DFT results

Within HSE06, Ca<sub>2</sub>BiSb<sub>2</sub> [Immm, #71] (+2.4% biaxial strain parallel to (100), zero out-of-plane strain) is found to have an electronic DOS in a window of about ±0.2 eV centered on the Fermi energy of 0.375 states/eV per atom, a strain-induced change in total energy of 10.41 meV/atom and a mean in-plane stress (negative in compression) of 2.117 GPa.

Within PBEsol, Sn3Si7 [I-4m2] (at 1.5 GPa) is found to have an electronic DOS in a window of about ±0.2 eV centered on the Fermi energy of 0.150 states/eV per atom.

Within LDA (VWN), ordered Ta<sub>0.8</sub>Nb<sub>0.2</sub>W [P4/mmm, #123] is found to have an electronic DOS in a window of about ±0.2 eV centered on the Fermi energy of 0.689 states/eV per atom.

Within r²SCAN+D3(BJ), Hf3Se4Te2 [P-3m1] is found to have an electronic DOS in a window of about ±0.2 eV centered on the Fermi energy of 0.121 states/eV per atom.

IrAgCuGa [F-43m, #216] was studied in r²SCAN+rVV10+SOC, where its electronic DOS in a window of about ±0.2 eV centered on the Fermi energy equals 0.353 states/eV per atom and its Fermi velocity averaged over the Fermi surface equals 7.310 10⁵ m/s.

SrCu<sub>2</sub>Sn [R-3m, #166] was studied in SCAN, where its electronic DOS in a window of about ±0.2 eV centered on the Fermi energy equals 0.278 states/eV per atom and its Fermi velocity averaged over the Fermi surface equals 7.686 10⁵ m/s.

Within LDA, NiGe (nickel germanide) [P2<sub>1</sub>3, #198] (lattice parameters set to NiSi values) is found to have an electronic DOS in a window of about ±0.2 eV centered on the Fermi energy of 0.329 states/eV per atom.

Ti<sub>2</sub>Mo<sub>2</sub>C<sub>3</sub> [C2/m, #12] (+0.75% (001) biaxial strain) was studied in PBEsol, where its electronic DOS in a window of about ±0.2 eV centered on the Fermi energy equals 0.376 states/eV per atom, its strain-induced change in total energy equals 1.991 meV/atom and its mean in-plane stress (negative in compression) equals 3.722 GPa.

ordered Sn<sub>0.6</sub>Si<sub>0.4</sub> [Imm2, #44] (+1% uniaxial deformation along [010], cell otherwise fixed) was studied in PBEsol, where its electronic DOS in a window of about ±0.2 eV centered on the Fermi energy equals 0.075 states/eV per atom, its strain-induced change in total energy equals 0.868 meV/atom and its σ<sub>uniaxial</sub> (tensile > 0) equals 0.990 GPa.

Ge<sub>2</sub>W [I4/mmm, #139] was studied in r2SCAN, where its electronic DOS in a window of about ±0.2 eV centered on the Fermi energy equals 0.207 states/eV per atom, its Fermi velocity averaged over the Fermi surface equals 4.687 10⁵ m/s, its directionally averaged bare plasma frequency equals 2.843 eV, its basal-plane Drude plasma energy ħω_p equals 2.581 eV, its unscreened plasma frequency along c equals 3.304 eV and its direction-averaged ρλ equals 38.48 10⁻¹⁶ Ω m².

Zr<sub>2</sub>InN [R-3m, #166] was studied in r²SCAN+rVV10, where its electronic DOS in a window of about ±0.2 eV centered on the Fermi energy equals 0.429 states/eV per atom and its Fermi velocity averaged over the Fermi surface equals 4.007 10⁵ m/s.

Within MS2, Ti2NAs [P63/mmc] (on the lattice of Ti2NP) is found to have an electronic DOS in a window of about ±0.2 eV centered on the Fermi energy of 0.299 states/eV per atom.

Within r2SCAN, Ru<sub>3</sub>CoNi<sub>2</sub> [Pmmm, #47] is found to have an electronic DOS in a window of about ±0.2 eV centered on the Fermi energy of 1.077 states/eV per atom, a spin polarization near the Fermi level of -3.87 % and a largest atomic spin magnetic moment of 1.753 μB.

WIrTiAl [F-43m, #216] (lattice parameters set to NbIrTiAl values) was studied in r²SCAN+SOC, where its electronic DOS in a window of about ±0.2 eV centered on the Fermi energy equals 0.735 states/eV per atom, its largest atomic spin magnetic moment equals 1.086 μB and its max. abs. orbital moment on a single atom equals 0.023 μB.

Sc<sub>3</sub>Pd<sub>2</sub>Zn [P4/mmm, #123] was studied in LDA (remark: doubtful: the average over energy may be far from the value at the Fermi level itself, and can even change the other way), where its electronic DOS in a window of about ±0.2 eV centered on the Fermi energy equals 0.661 states/eV per atom.

PtSnSb [Pmn2<sub>1</sub>, #31] was studied in HSE06, where its electronic DOS in a window of about ±0.2 eV centered on the Fermi energy equals 0.270 states/eV per atom.

Within optPBE-vdW, InCuSe<sub>2</sub> [R-3m, #166] (lattice parameters set to YCuSe<sub>2</sub> values) is found to have an electronic DOS in a window of about ±0.2 eV centered on the Fermi energy of 0.187 states/eV per atom and a Fermi velocity averaged over the Fermi surface of 2.541 10⁵ m/s.

Ga4N2PSb [Cm] was studied in N12, where its electronic DOS in a window of about ±0.2 eV centered on the Fermi energy equals 0.251 states/eV per atom.

LuPd<sub>2</sub>Sn [Fm-3m, #225] (under +2.25% shear between [001] and [110]) was studied in LDA, where its electronic DOS in a window of about ±0.2 eV centered on the Fermi energy equals 0.434 states/eV per atom, its Fermi velocity averaged over the Fermi surface equals 5.583 10⁵ m/s, its strain-induced change in total energy equals 1.284 meV/atom and its shear component of the stress tensor equals 1.037 GPa.

Within HSE06, Cu<sub>2</sub>Ag<sub>2</sub>Al [I4/mmm, #139] is found to have an electronic DOS in a window of about ±0.2 eV centered on the Fermi energy of 0.215 states/eV per atom.

Within TM, Mg3AuN [Pm-3m] is found to have an electronic DOS in a window of about ±0.2 eV centered on the Fermi energy of 0.268 states/eV per atom.

Within HSE06+D3(BJ), Hf<sub>2</sub>TaSe<sub>4</sub>Te<sub>2</sub> [P3m1, #156] is found to have an electronic DOS in a window of about ±0.2 eV centered on the Fermi energy of 0.297 states/eV per atom.

Within r2SCAN, MgInP [P3m1, #156] is found to have an electronic DOS in a window of about ±0.2 eV centered on the Fermi energy of 0.128 states/eV per atom.

La<sub>6</sub>MnZnN<sub>2</sub> [I4/mmm, #139] was studied in TM, where its electronic DOS in a window of about ±0.2 eV centered on the Fermi energy equals 0.926 states/eV per atom, its spin polarization near the Fermi level equals -6.01 % and its largest atomic spin magnetic moment equals 3.729 μB.

Within MS-PBEl, Heusler FeCo2Ge [Fm-3m] (+2.4% uniaxial strain along [110], other dimensions held) is found to have an electronic DOS in a window of about ±0.2 eV centered on the Fermi energy of 0.233 states/eV per atom, a Fermi velocity averaged over the Fermi surface of 6.761 10⁵ m/s, a spin polarization near the Fermi level of 39.36 %, a largest atomic spin magnetic moment of 3.058 μB, a strain-induced change in total energy of 6.954 meV/atom and a σ<sub>uniaxial</sub> (tensile > 0) of 7.816 GPa.

Ni<sub>2</sub>CuGa [P4/mmm, #123] was studied in r2SCAN, where its electronic DOS in a window of about ±0.2 eV centered on the Fermi energy equals 0.311 states/eV per atom.

HfSc<sub>3</sub>In<sub>4</sub> [I4/mmm, #139] was studied in PBEsol, where its electronic DOS in a window of about ±0.2 eV centered on the Fermi energy equals 0.973 states/eV per atom, its Hill shear modulus equals 42.05 GPa, its Hill-averaged Young's modulus equals 107.9 GPa, its stiffness matrix element C11 equals 116.6 GPa, its stiffness matrix element C12 equals 58.76 GPa and its stiffness matrix element C13 equals 70.17 GPa.

Ag<sub>4</sub>AuSn [C2, #5] (-3.6% uniaxial strain parallel to [001]) was studied in WC, where its electronic DOS in a window of about ±0.2 eV centered on the Fermi energy equals 0.281 states/eV per atom.

Within HSE06, AgZnGaAl2 [I4mm] is found to have an electronic DOS in a window of about ±0.2 eV centered on the Fermi energy of 0.215 states/eV per atom.

Within WC, CrB-type ScSi [Cmcm] (-3% uniaxial strain along [010], other dimensions held) is found to have an electronic DOS in a window of about ±0.2 eV centered on the Fermi energy of 0.528 states/eV per atom and a Fermi velocity averaged over the Fermi surface of 4.238 10⁵ m/s.

Within MS0, La<sub>3</sub>Hg<sub>2</sub> [I4/mmm, #139] is found to have an electronic DOS in a window of about ±0.2 eV centered on the Fermi energy of 1.206 states/eV per atom.

Within MS-PBEl, YNiAuZn [R3m, #160] (+1.5% (0001) biaxial strain) is found to have an electronic DOS in a window of about ±0.2 eV centered on the Fermi energy of 0.568 states/eV per atom, a Fermi velocity averaged over the Fermi surface of 5.494 10⁵ m/s, a strain-induced change in total energy of 4.668 meV/atom and a mean in-plane stress (negative in compression) of 2.629 GPa.